We ran r2SCAN+rVV10 on Hg3Tl4 (I-43d) and found that its magnetization M is 0.00 μ_B/atom.
When Th3Si5H (P-62m) is calculated with DFT (r2SCAN), the ρph(300 K) along the best-conducting direction (r2SCAN) is 67.56 uOhm cm, the maximum-to-minimum directional resistivity ratio from the r²SCAN functional is 1.66, the ρph(77 K) from Ziman's formula with r2SCAN is 13.39 uOhm cm, the phonon-limited TCR at 300 K is 0.38 % per K, the τ_Drude (300 K, r2SCAN) is 6.0 fs and the plasma energy ħω_p (r2SCAN) is 2.97 eV.